Simulation summary

r²SCAN gives Co4PSi3Y2 (P4mm) (uniaxially strained by -1% along [110]) a lattice constant a of 3.849 Å, a unit-cell parameter c of 9.579 Å, a density ρ of 6.188 g/cm³, an average nearest-neighbor distance ⟨dNN⟩ of 2.383 Å, a shortest P–neighbor distance in the first coordination shell of 2.214 Å and a maximum first-shell bond length around phosphorus of 2.462 Å.

mBJ predicts that Bi2GeO5 (Cmc21) (-3.6% uniaxial strain along [010]) has a computed bandgap of 3.97 eV. Measurements on Bi2GeO5 (orthorhombic, Cmc21) find an optical gap of 3.35 eV (powder, nanostructure, from absorption edge near 370 nm, nanosheet microflowers, UV-vis diffuse reflectance).